{"compound": "OH on Se's site in free-standing monolayer 2H-MoSe2", "method": "dielectric-dependent range-separated hybrid r2SCAN", "remark": "depends on the cell's size; such values missed their lab check", "(0/−1) defect level above the top of the valence band [eV]": 2.28, "(0/−1) defect level below the bottom of the conduction band [eV]": 0.16, "(0/-1) transition level referenced to vacuum [eV]": -3.71}
{"compound": "Si(100)-(2×1):Br with one Br on each dimer atom", "system": "etch step (*Si)2SiBr2 + HBr(g) → (*Si)SiBr3 + *SiH (HBr breaking the Si-Si back bond; once the site has reacted with 1 HBr), periodic surface cell, 1.18 nm² in area", "method": "RPBE//r2SCAN+rVV10", "remark": "r2SCAN+rVV10 missed its lab check on barriers; a lower path may exist; includes the strain of a crowded layer", "Ea from the adsorbed state [eV]": 2.45, "transition-state energy relative to the separated reactants [eV]": 2.51, "activation barrier in the reverse direction [eV]": 1.78, "effective barrier, defined as the largest rise from any state to a later state [eV]": 2.51}
{"compound": "gaseous Ta(OMe)5", "system": "name: pentamethoxotantalum", "method": "ωB97M-V//ωB97X-D3(BJ)", "remark": "the ion is at best metastable", "Ta 5d weight in the excess-electron MO of the relaxed anion [%]": 78, "O 2p weight in the excess-electron MO of the relaxed anion [%]": 10, "share of the attached electron's orbital in the relaxed anion not accounted for by the isolated atoms' occupied shells [%]": 6, "excess-electron orbital RMS radius (optimised anion) [angstrom]": 1.5}
{"compound": "clean W(110) surface", "system": "reaction [C7H5O]* + Hf(NMe2)4 → NMe2* + [C7H5O]Hf(NMe2)3* (Hf(NMe2)4 = tetrakis(dimethylamido)hafnium) at a full inhibitor layer of benzaldehyde (bound by benzaldehyde → C7H5O* + ½ H2; 2.0 per nm²), 1.48 nm² of surface per supercell", "method": "r2SCAN+rVV10", "remark": "an unconfirmed saddle", "length of the reacting Hf–O bond in the transition-state structure [angstrom]": 2.26, "length of the reacting Hf–N bond in the transition-state structure [angstrom]": 2.29, "length of the reacting N–W bond in the transition-state structure [angstrom]": 2.95}
{"compound": "single hydrogen atom at an oxygen vacancy site in amorphous In-Ga-Zn oxide, cation ratio In:Ga:Zn = 5:1:3", "system": "averaged over sites", "method": "HSE06 + transition-state theory with r2SCAN prefactors", "remark": "a learned potential made the glass; not checked against measurements; in r2SCAN it would probably ionise first at some sites", "lg(k/s⁻¹) at 100 °C of the lowest-barrier reaction turning metal-bound H into hydroxyl, q = +1": -3.1, "lg(k/s⁻¹) at 250 °C of the lowest-barrier reaction turning metal-bound H into hydroxyl, q = +1": 1.5, "lg(k/s⁻¹) at 400 °C of the lowest-barrier reaction turning metal-bound H into hydroxyl, q = +1": 4.1}
{"compound": "gaseous HfI(NMe2)3", "method": "PBE0-D3(BJ)", "d(Hf-I), centre to ligand [angstrom]": 2.771, "d(Hf-N), centre to ligand [angstrom]": 2.004, "central Hf atomic charge from intrinsic atomic orbitals [e]": 1.22, "QTAIM charge on the central Hf [e]": 2.34}
{"compound": "a-InGaZnO (In:Ga:Zn = 5:1:6)", "system": "In atom (bonded to 5 O; 3.47 Å from the defect) at interstitial H (charge -1; as a hydroxyl; nearest metals In at 2.2 Å, Zn at 2.4 Å, Zn at 2.5 Å, In at 2.5 Å and In at 2.9 Å)", "method": "HSE06 on r2SCAN geometries", "remark": "such values missed their lab check, which had only other elements; a learned potential made the glass; metals trap two of the electrons, and in HSE06 such forms are almost never as stable as charge +1; includes a lasting rearrangement of the glass", "¹¹⁵In quadrupolar coupling constant C_Q [MHz]": 105}
{"compound": "HfO2 (amorphous, 6.7 surface OH per nm²)", "system": "surface Hf atom (bonded to 6 O, and to N of the adsorbate; 3.0 Å below the adsorbate-free surface's top heavy atom) beside reacted Sn(NMe2)4 (turned into C8H25N4Sn (with H from the slab, on Hf and O)), adsorbed at a surface density of 0.84 × 10¹⁴ per cm²", "method": "PBEsol ΔSCF on r2SCAN+rVV10 geometries", "remark": "its lab check passed, but had no case like this; one small patch, and a learned potential made the glass; other products may be lower; less sure for a transition metal in a compound", "Hf 4f7/2 binding energy shift relative to the substrate peak [eV]": 0.34}
{"compound": "H-terminated Ge(100)-(2×1) (one H per dimer atom)", "system": "etch step (*Ge)GeH3 + H(g) → *Ge• + GeH4(g) (H• breaking the last Ge-Ge back bond; once the site has reacted with 2 H2), simulation box with 1.28 nm² in-plane area", "method": "r2SCAN+rVV10", "remark": "its k-points omit Γ, so the gap may be too wide", "HOMO level of the slab before the etch step (E_vac = 0) [eV]": -4.96, "slab conduction band minimum (CBM) including surface states, relative to vacuum, before reaction [eV]": -3.47}
{"compound": "AlCo", "space_group": "Pm-3m", "system": "freestanding 0.2 nm (110) film, 1-atomic-layer slab", "method": "DFT-PBEsol", "remark": "not checked against measurements", "energy ΔE above the bulk crystalline phase (T = 0 K) [eV/atom]": 1.642, "effective surface energy γ_eff at 0 K (excess energy per nominal area) [J m⁻²]": 2.33}
{"compound": "additional molybdenum atom in the amorphous GeO2 matrix", "system": "EF − E_VBM = Eg/2", "method": "PBEsol on r2SCAN geometries", "remark": "not checked against measurements; a learned potential made the glass; a higher charge may be more stable", "most stable charge state [e]": 1}
{"compound": "[Ru(C6H15NO3)(H2O)3]³⁺(aq)", "system": "octahedral, doublet, ligand bound by 2 alcohol OH and 1 amine N, protonated at alcohol O and coordinated alcohol O ×2; ligand, in any protonation state: triethanolamine", "method": "ωB97M-V/SMD//B3LYP-D4 with no outer waters", "lowest Wiberg bond order from Ru to the ligand's alcohol OH": 0.42, "highest Wiberg bond order from Ru to the ligand's alcohol OH": 0.44, "Ru-N(amine) bond order (Wiberg)": 0.47, "Ru–Ow Wiberg bond index (min)": 0.28, "max. WBI(Ru–OH2)": 0.40}